Computed values

monoclinic ZnSiSbAs in Pc, 2 + 2 superlattice; r2SCAN (remark: doubtful); electron band mass 0.11 m₀
rhombohedral Y4C2SeS in R3m, 1 + 1 superlattice; PBEsol (remark: doubtful: the gap is so narrow that the bands may be inverted); electron band mass 0.16 m₀
rhombohedral ZrTiSe2H2Br2 in R3m, 2 + 2 superlattice; rev-vdW-DF2; electron band mass 1.92 m₀
orthorhombic CaMgPb2P4 in P2221, 2 + 2 superlattice; PBEsol; electron band mass 0.12 m₀
cubic MgZnC in F-43m, 1 + 1 superlattice; mTASK; electron band mass 0.09 m₀
InAlSe3 in R3m; TASK; electron band mass 0.50 m₀
monoclinic Sr2FeCuO4 in C2/m, 2 + 2 superlattice; r2SCAN+rVV10 (remark: not the ground state); electron band mass 3.81 m₀
monoclinic PbSnTeSe in Cm; r2SCAN+rVV10; electron band mass 0.21 m₀
monoclinic Cu4Ge2TeSSe4 in Cm, 1 + 1 superlattice; r2SCAN (remark: doubtful: the gap is so narrow that the bands may be inverted); electron band mass 0.16 m₀
Ba2SrMgSe2S2 in Pm, 1 + 1 superlattice; GLLB-SC; electron band mass 0.46 m₀
Li2Nb2FeRuPb2 in P-4m2, 2 + 2 superlattice; BEEF-vdW (remark: doubtful); electron band mass 0.45 m₀
tetragonal Zn4SSe3 in I-42m; PBEsol; electron band mass 0.11 m₀
PbZrO3 in Amm2; PBEsol; electron band mass 0.34 m₀
cubic CaGeO3 perovskite; LDA; electron band mass 0.23 m₀
chalcopyrite MgGeAs2; GLLB-SC; electron band mass 0.11 m₀
tetragonal CuAgSc2S4 in I-4, 1 + 1 superlattice; PBEsol; electron band mass 0.88 m₀
tetragonal Sr3MgSe2S2 in P4mm, 4 + 4 superlattice; SCAN+rVV10 (remark: doubtful: the result may have an error that comes from the set-up or the analysis); electron band mass 0.45 m₀
orthorhombic CuBSeS in I212121, 1 + 1 superlattice; r2SCAN (remark: doubtful); electron band mass 0.43 m₀
trigonal BaInSnH in P3m1; TASK; electron band mass 0.05 m₀
rhombohedral NaTaO3 in R3c; HSE06; electron band mass 0.53 m₀
Sc2SeSF2 in P21/m, 2 + 2 superlattice; HISS+SOC; electron band mass 0.43 m₀
triclinic In2H2SeS in P-1, 2 + 2 superlattice; rSCAN; electron band mass 0.29 m₀
Cu2InAlS2TeSe in P1, 3 + 3 superlattice; r2SCAN; electron band mass 0.15 m₀
cubic RhBiS in P213; r2SCAN; electron band mass 0.46 m₀
monoclinic SbTeSe in C2/m; WC (remark: doubtful: the gap is so narrow that the bands may be inverted); electron band mass 0.15 m₀
Sr2Sb2O4BrCl in Pm, 1 + 1 superlattice; optB88-vdW; electron band mass 0.94 m₀
rhombohedral Li2Lu2Pd2SiGe in R3m, 1 + 1 superlattice; LDA (VWN); electron band mass 0.36 m₀
ZnSnAsP in P-4, 2 + 2 superlattice; PBEsol; electron band mass 0.03 m₀
monoclinic Ru2P2SeS in Pc, 2 + 2 superlattice; mTASK; electron band mass 1.08 m₀
CdSiP2 chalcopyrite; r2SCAN; electron band mass 0.34 m₀
CaMgSn2O6 in Amm2, 1 + 1 superlattice; r2SCAN; electron band mass 0.30 m₀
monoclinic Ga2PAs in Cm; PBEsol; electron band mass 0.16 m₀